DFT (LDA) run on kesterite CuAgZnSnS4 (remark: doubtful: it includes the strain energy of another functional's geometry) finished: energy of mixing from Cu2ZnSnS4 and Ag2ZnSnS4 in the I-4 structure = 7.287 meV/atom